Computed values

tetragonal RbCaAs (space group P4/nmm) by HISS → calculated HISS band gap 2.31 eV, calculated Eg^dir − Eg (HISS) 0.18 eV